Simulation summary

orthorhombic Cu$_{2}$PdSn intermetallic (space group #59) was studied in DFT-r2SCAN, where its copper 3d density of states at the Fermi energy per eV per copper atom equals 0.11, its palladium 4d density of states at the Fermi energy per eV per palladium atom equals 0.24, its tin 5s density of states at the Fermi energy per eV per tin atom equals 0.11 and its tin 5p density of states at the Fermi energy per eV per tin atom equals 0.47.

Within DFT-r2SCAN, rhombohedral Rb$_{2}$Na(CO$_{3}$)$_{2}$ (space group #166) is found to have a carbon 2p density of states at the Fermi energy per eV per carbon atom of 0.001 and an oxygen 2p density of states at the Fermi energy per eV per oxygen atom of 1.16.

ZrCoIrGa (space group F-43m) was studied in DFT-r2SCAN, where its zirconium 4d density of states at the Fermi energy per eV per zirconium atom equals 0.30, its cobalt 3d density of states at the Fermi energy per eV per cobalt atom equals 0.26, its iridium 5d density of states at the Fermi energy per eV per iridium atom equals 0.25, its gallium 4s density of states at the Fermi energy per eV per gallium atom equals 0.022 and its gallium 4p density of states at the Fermi energy per eV per gallium atom equals 0.22.

Within DFT-r2SCAN, orthorhombic SrPdTl$_{2}$ intermetallic (space group #63) is found to have a strontium 4d density of states at the Fermi energy per eV per strontium atom of 0.37, a palladium 4d density of states at the Fermi energy per eV per palladium atom of 0.21, a thallium 6s density of states at the Fermi energy per eV per thallium atom of 0.087 and a thallium 6p density of states at the Fermi energy per eV per thallium atom of 0.61.

orthorhombic molybdenum chromium arsenide (MoCrAs$_{2}$) (space group #44) was studied in DFT-r2SCAN, where its molybdenum 4d density of states at the Fermi energy per eV per molybdenum atom equals 0.68, its chromium 3d density of states at the Fermi energy per eV per chromium atom equals 0.36, its arsenic 4s density of states at the Fermi energy per eV per arsenic atom equals 0.013 and its arsenic 4p density of states at the Fermi energy per eV per arsenic atom equals 0.094.

La3MgN (space group Cmmm) was studied in r2SCAN+rVV10, where its lanthanum 5d density of states at the Fermi energy per eV per lanthanum atom equals 1.02, its lanthanum 4f density of states at the Fermi energy per eV per lanthanum atom equals 0.082 and its nitrogen 2p density of states at the Fermi energy per eV per nitrogen atom equals 0.070.

Within DFT-r2SCAN, HfTi4Mn (space group C2/m) is found to have a hafnium 5d density of states at the Fermi energy per eV per hafnium atom of 0.48, a titanium 3d density of states at the Fermi energy per eV per titanium atom of 0.73 and a manganese 3d density of states at the Fermi energy per eV per manganese atom of 0.28.

Within r2SCAN+rVV10, tetragonal barium iridium silver nitride (Ba$_{2}$IrAgN) (space group #123) is found to have a barium 5d density of states at the Fermi energy per eV per barium atom of 0.49, an iridium 5d density of states at the Fermi energy per eV per iridium atom of 0.33, a silver 4d density of states at the Fermi energy per eV per silver atom of 0.019 and a nitrogen 2p density of states at the Fermi energy per eV per nitrogen atom of 0.16.

Within r2SCAN+U, orthorhombic barium strontium iron oxide (BaSr$_{4}$Fe$_{5}$O$_{15}$) (space group #65) is found to have a barium 5d density of states at the Fermi energy per eV per barium atom of 0.002, a strontium 4d density of states at the Fermi energy per eV per strontium atom of 0.002, an iron 3d density of states at the Fermi energy per eV per iron atom of 0.11 and an oxygen 2p density of states at the Fermi energy per eV per oxygen atom of 0.16.

Within DFT-r2SCAN, Pd3GeSe (space group Pmc21) is found to have a palladium 4d density of states at the Fermi energy per eV per palladium atom of 0.36, a germanium 4s density of states at the Fermi energy per eV per germanium atom of 0.079, a germanium 4p density of states at the Fermi energy per eV per germanium atom of 0.49 and a selenium 4p density of states at the Fermi energy per eV per selenium atom of 0.63.

orthorhombic yttrium rhodium germanide (Y$_{3}$Rh$_{2}$Ge$_{2}$) (space group #57) was studied in DFT-r2SCAN, where its yttrium 4d density of states at the Fermi energy per eV per yttrium atom equals 0.69, its rhodium 4d density of states at the Fermi energy per eV per rhodium atom equals 0.42, its germanium 4s density of states at the Fermi energy per eV per germanium atom equals 0.020 and its germanium 4p density of states at the Fermi energy per eV per germanium atom equals 0.32.

Within r2SCAN+rVV10, monoclinic Ta$_{2}$PtSe$_{4}$S$_{2}$ (space group #12) is found to have a platinum 5d density of states at the Fermi energy per eV per platinum atom of 0.090, a tantalum 5d density of states at the Fermi energy per eV per tantalum atom of 0.32, a selenium 4p density of states at the Fermi energy per eV per selenium atom of 0.058 and a sulfur 3p density of states at the Fermi energy per eV per sulfur atom of 0.059.